We ran harmonic transition-state theory on RPBE//rev-vdW-DF2 on CH₃_ad → CH₂_ad + H_ad on Mo(110) with a pre-existing CH₃ adlayer of density 7.1 nm⁻² (surface cell area 1.12 nm²) and found that its log10(k1/s⁻¹), forward step, T = 200 °C is 7.7, its log10(k1/s⁻¹), forward step, T = 300 °C is 8.6 and its log10(k1/s⁻¹), forward step, T = 400 °C is 9.3.

We ran harmonic transition-state theory on rev-vdW-DF2 on decomposition of surface-bound CF into carbon and F adatoms on Ir(111) (remark: this method missed its lab check on barriers) and found that its log10(k1/s⁻¹), forward step, T = 200 °C is -3.4, its log10(k1/s⁻¹), forward step, T = 300 °C is -0.5, its log10(k1/s⁻¹), forward step, T = 400 °C is 1.5 and its base-10 logarithm of the per-site reverse rate constant in s⁻¹ at 300 °C and unit coverages is 4.2.

We ran harmonic transition-state theory on r2SCAN+rVV10//rev-vdW-DF2 on the reaction RhCl3* + Si* → RhCl2* + SiCl* on Rh(111) (remark: the same calculation in rev-vdW-DF2 missed its lab check on barriers; the barrier may be too low, as DFT didn't follow the whole path; the slab's lower magnetic state isn't used) and found that its log10 of the forward reaction rate per site in s⁻¹ at unit coverages and 200 °C is 9.1, its log10 of the forward reaction rate per site in s⁻¹ at unit coverages and 300 °C is 9.6, its log10 of the forward reaction rate per site in s⁻¹ at unit coverages and 400 °C is 9.9 and its base-10 logarithm of the per-site reverse rate constant in s⁻¹ at 300 °C and unit coverages is 6.3.

We ran harmonic transition-state theory on optB88-vdW//rev-vdW-DF2 on the reaction of adsorbed AlH(CH₃)₂Cl with adsorbed Ti(CH₃)Cl₂ to give adsorbed Al(CH₃)₂Cl and adsorbed TiH(CH₃)Cl₂ on Al-terminated γ-TiAl(110) (remark: the same calculation in rev-vdW-DF2 missed its lab check on barriers; a bond is so stretched that an adsorbate may be little more than its pieces; the saddle is only one stage's, and another may be higher; the barrier may be far too high, as the path may not begin at the reactant's lowest pose; the path may not begin at the reactant's pose; DFT didn't follow the whole path) and found that its log10 of the forward reaction rate per site in s⁻¹ at unit coverages and 200 °C is 9.0, its log10 of the forward reaction rate per site in s⁻¹ at unit coverages and 300 °C is 9.5 and its log10 of the forward reaction rate per site in s⁻¹ at unit coverages and 400 °C is 9.9.

We ran harmonic transition-state theory on optB88-vdW//rev-vdW-DF2 on the elementary step CHC* + * → C2* + H* on C54-TiSi₂(111) with Si termination (remark: the same calculation in rev-vdW-DF2 missed its lab check on barriers; the surface itself rearranges) and found that its log10(k1/s⁻¹), forward step, T = 200 °C is 1.5, its log10(k1/s⁻¹), forward step, T = 300 °C is 3.6, its log10(k1/s⁻¹), forward step, T = 400 °C is 5.1 and its base-10 logarithm of the per-site reverse rate constant in s⁻¹ at 300 °C and unit coverages is 6.1.

We ran harmonic transition-state theory on RPBE//rev-vdW-DF2 on the reaction Al(N(CH3)2)(Cp)* → Al(N(CH3)2)* + (Cp)* on Al-terminated θ-CuAl2(001) and found that its log10(k1/s⁻¹), forward step, T = 200 °C is 5.6, its log10(k1/s⁻¹), forward step, T = 300 °C is 6.8, its log10(k1/s⁻¹), forward step, T = 400 °C is 7.6 and its base-10 logarithm of the per-site reverse rate constant in s⁻¹ at 300 °C and unit coverages is 8.4.

We ran harmonic transition-state theory on RPBE//rev-vdW-DF2 on cleavage of oxygen from surface-bound MoO₂I₂, with MoOI₂ and O both staying adsorbed, on Mo₅Si₃(110) terminated by silicon (remark: it probably has a faster way to split) and found that its log10(k1/s⁻¹), forward step, T = 200 °C is 7.2, its log10(k1/s⁻¹), forward step, T = 300 °C is 8.1, its log10(k1/s⁻¹), forward step, T = 400 °C is 8.8, its base-10 logarithm of the per-site reverse rate constant in s⁻¹ at 300 °C and unit coverages is 0.9 and its log10 γ at 300 °C, γ = reaction probability per gas-surface collision is 0.0.

We ran harmonic transition-state theory on optB88-vdW//rev-vdW-DF2 on the reaction SiCH3* + H* → CH4* + Si* on Si-terminated hexagonal MoSi2(10-11) (remark: the same calculation in rev-vdW-DF2 missed its lab check on barriers) and found that its log10 of the forward reaction rate per site in s⁻¹ at unit coverages and 200 °C is -9.7, its log10 of the forward reaction rate per site in s⁻¹ at unit coverages and 300 °C is -5.7, its log10 of the forward reaction rate per site in s⁻¹ at unit coverages and 400 °C is -2.9 and its base-10 logarithm of the per-site reverse rate constant in s⁻¹ at 300 °C and unit coverages is -4.2.

When the decomposition of chemisorbed or physisorbed CH₂C to surface-bound CHC and H on Al/Rh-terminated RhAl(110) is calculated with harmonic transition-state theory on RPBE//rev-vdW-DF2, the log10(k1/s⁻¹), forward step, T = 200 °C is 3.5, the log10(k1/s⁻¹), forward step, T = 300 °C is 5.2, the log10(k1/s⁻¹), forward step, T = 400 °C is 6.5 and the base-10 logarithm of the per-site reverse rate constant in s⁻¹ at 300 °C and unit coverages is 4.1.

When CH₂CHCH₂(ads) → CH₂CCH₂(ads) + H(ads) on the Cu(111) surface is calculated with harmonic transition-state theory on r2SCAN+rVV10//rev-vdW-DF2 (remark: the same calculation in rev-vdW-DF2 missed its lab check on barriers), the log10(k1/s⁻¹), forward step, T = 200 °C is -1.3, the log10(k1/s⁻¹), forward step, T = 300 °C is 1.2, the log10(k1/s⁻¹), forward step, T = 400 °C is 3.0 and the base-10 logarithm of the per-site reverse rate constant in s⁻¹ at 300 °C and unit coverages is 7.6.

When Ta(NH₃)F* dissociation to Ta(NH₂)F* + H* over ε-TaN(101̄1) with N termination is calculated with harmonic transition-state theory on RPBE//rev-vdW-DF2, the log10(k1/s⁻¹), forward step, T = 200 °C is 6.4, the log10(k1/s⁻¹), forward step, T = 300 °C is 7.4, the log10(k1/s⁻¹), forward step, T = 400 °C is 8.1 and the base-10 logarithm of the per-site reverse rate constant in s⁻¹ at 300 °C and unit coverages is -4.9.

We ran harmonic transition-state theory on optB88-vdW//rev-vdW-DF2 on the reaction Ru(tmm)(CO)3* → Ru(CO)3* + tmm* on Ru(0001) precovered with 1.9 tmm per nm² (1.59 nm² cell, tmm: trimethylenemethane) (remark: the same calculation in rev-vdW-DF2 missed its lab check on clean surfaces' barriers; DFT didn't follow the whole path; may be too fast, as any rise to the separated fragments isn't counted) and found that its log10(k1/s⁻¹), forward step, T = 200 °C is 0.1, its log10(k1/s⁻¹), forward step, T = 300 °C is 2.3, its log10(k1/s⁻¹), forward step, T = 400 °C is 3.9 and its log10(reaction probability per collision from the gas) at 300 °C, site blocking by the layer ignored is 0.0.

We ran harmonic transition-state theory on optB88-vdW//rev-vdW-DF2 on CH₃NHCH₂(ads) → CH₃NHCH(ads) + H(ads) on the Co(0001) surface (remark: the same calculation in rev-vdW-DF2 missed its lab check on barriers) and found that its log10(k1/s⁻¹), forward step, T = 200 °C is 8.4, its log10(k1/s⁻¹), forward step, T = 300 °C is 9.2, its log10(k1/s⁻¹), forward step, T = 400 °C is 9.8 and its base-10 logarithm of the per-site reverse rate constant in s⁻¹ at 300 °C and unit coverages is 8.2.

When the reaction Al(N(CH3)2)(iPr-amd)* → Al(N(CH3)2)* + iPr-amd* on Al/Ni-terminated NiAl(110) (iPr-amd: N,N'-diisopropylacetamidinate) is calculated with harmonic transition-state theory on r2SCAN+rVV10//rev-vdW-DF2 (remark: the same calculation in rev-vdW-DF2 missed its lab check on barriers; the saddle has no imaginary mode on a rigid slab; DFT didn't follow the whole path), the log10(k1/s⁻¹), forward step, T = 200 °C is -2.2, the log10(k1/s⁻¹), forward step, T = 300 °C is 0.6, the log10(k1/s⁻¹), forward step, T = 400 °C is 2.6 and the base-10 logarithm of the per-site reverse rate constant in s⁻¹ at 300 °C and unit coverages is 7.8.

When H abstraction from adsorbed SiH₂OC(CH₃)(CHC(CH₃)(O)), giving SiHOC(CH₃)(CHC(CH₃)(O))* + H*, on Si-terminated CoSi₂(111) is calculated with harmonic transition-state theory on optB88-vdW//rev-vdW-DF2 (remark: the same calculation in rev-vdW-DF2 missed its lab check on barriers; no saddle, as the path falls straight to the products), the log10(k1/s⁻¹), forward step, T = 200 °C is 13.0, the log10(k1/s⁻¹), forward step, T = 300 °C is 13.1, the log10(k1/s⁻¹), forward step, T = 400 °C is 13.1 and the base-10 logarithm of the per-site reverse rate constant in s⁻¹ at 300 °C and unit coverages is 10.1.

We ran harmonic transition-state theory on optB88-vdW//rev-vdW-DF2 on the reaction Ni(acac)* → Ni(CH3C(O)CHC(CH2)O)* + H* on Si-terminated NiSi2(111) (acac: acetylacetonate) (remark: the same calculation in rev-vdW-DF2 missed its lab check on barriers; the barrier may be far too high, as the path may not begin at the reactant's lowest pose) and found that its log10(k1/s⁻¹), forward step, T = 200 °C is 0.4, its log10(k1/s⁻¹), forward step, T = 300 °C is 2.6, its log10(k1/s⁻¹), forward step, T = 400 °C is 4.2 and its base-10 logarithm of the per-site reverse rate constant in s⁻¹ at 300 °C and unit coverages is 1.5.

When the dissociation step *CoH(PF₂)(PF₃)₂ → *CoH(PF₃)₂ + *PF₂ on the (110) facet of CoAl terminated by both Al and Co is calculated with harmonic transition-state theory on r2SCAN+rVV10//rev-vdW-DF2 (remark: the same calculation in rev-vdW-DF2 missed its lab check on barriers; the program warned about an electronic state; the slab's lower magnetic state isn't used), the log10(k1/s⁻¹), forward step, T = 200 °C is 5.2, the log10(k1/s⁻¹), forward step, T = 300 °C is 6.6, the log10(k1/s⁻¹), forward step, T = 400 °C is 7.5 and the base-10 logarithm of the per-site reverse rate constant in s⁻¹ at 300 °C and unit coverages is 7.2.

When the reaction SiH2I2* → SiHI2* + H* on Co/Si-terminated CoSi(100) is calculated with harmonic transition-state theory on RPBE//rev-vdW-DF2 (remark: an adsorbate has partly split; it probably has a faster way to split; an earlier saddle may be higher), the log10(k1/s⁻¹), forward step, T = 200 °C is 6.6, the log10(k1/s⁻¹), forward step, T = 300 °C is 7.7 and the log10(k1/s⁻¹), forward step, T = 400 °C is 8.5.

We ran harmonic transition-state theory on r2SCAN+rVV10//rev-vdW-DF2 on the reaction CH3NCH* → CH3N* + CH* on Al-terminated Al3Ta(110) (remark: the same calculation in rev-vdW-DF2 missed its lab check on barriers) and found that its log10(k1/s⁻¹), forward step, T = 200 °C is 2.5, its log10(k1/s⁻¹), forward step, T = 300 °C is 4.4, its log10(k1/s⁻¹), forward step, T = 400 °C is 5.6 and its base-10 logarithm of the per-site reverse rate constant in s⁻¹ at 300 °C and unit coverages is -1.5.

We ran harmonic transition-state theory on RPBE//rev-vdW-DF2 on the reaction NbH(Cp)* → NbH* + (Cp)* on Si-terminated NbSi2(10-12) (remark: no saddle, and the path may rise further) and found that its log10(k1/s⁻¹), forward step, T = 200 °C is -17.0, its log10(k1/s⁻¹), forward step, T = 300 °C is -11.9 and its log10(k1/s⁻¹), forward step, T = 400 °C is -8.2.

When C₂H₂_ad → 2 CH_ad on Al/Sc-terminated Al₃Sc(111) is calculated with harmonic transition-state theory on rev-vdW-DF2 (remark: this method missed its lab check on barriers), the log10(k1/s⁻¹), forward step, T = 200 °C is 2.5, the log10(k1/s⁻¹), forward step, T = 300 °C is 4.4, the log10(k1/s⁻¹), forward step, T = 400 °C is 5.7, the base-10 logarithm of the per-site reverse rate constant in s⁻¹ at 300 °C and unit coverages is 7.3 and the log10 γ at 300 °C, γ = reaction probability per gas-surface collision is 0.0.

We ran harmonic transition-state theory on rev-vdW-DF2 on the decomposition of chemisorbed or physisorbed IrHF₅ to surface-bound IrF₅ and H on Al/Ir-terminated IrAl(110) (remark: this method missed its lab check on barriers) and found that its log10(k1/s⁻¹), forward step, T = 200 °C is 12.8, its log10(k1/s⁻¹), forward step, T = 300 °C is 12.8, its log10(k1/s⁻¹), forward step, T = 400 °C is 12.9 and its base-10 logarithm of the per-site reverse rate constant in s⁻¹ at 300 °C and unit coverages is 2.9.

When the reaction Mo(N(CH3)2)3* → Mo(N(CH3)2)2* + N(CH3)2* on Mo/N-terminated β-Mo2N(001) is calculated with harmonic transition-state theory on rev-vdW-DF2 (remark: this method missed its lab check on barriers; the program warned about an electronic state), the log10(k1/s⁻¹), forward step, T = 200 °C is 4.4, the log10(k1/s⁻¹), forward step, T = 300 °C is 6.0, the log10(k1/s⁻¹), forward step, T = 400 °C is 7.1 and the base-10 logarithm of the per-site reverse rate constant in s⁻¹ at 300 °C and unit coverages is 6.8.

When CH₃CH(CH₂)NC(ads) → CH₃C(CH₂)NC(ads) + H(ads) on the Ni(111) surface is calculated with harmonic transition-state theory on r2SCAN+rVV10//rev-vdW-DF2 (remark: the same calculation in rev-vdW-DF2 missed its lab check on barriers), the log10(k1/s⁻¹), forward step, T = 200 °C is 10.1, the log10(k1/s⁻¹), forward step, T = 300 °C is 10.5, the log10(k1/s⁻¹), forward step, T = 400 °C is 10.8 and the base-10 logarithm of the per-site reverse rate constant in s⁻¹ at 300 °C and unit coverages is 6.0.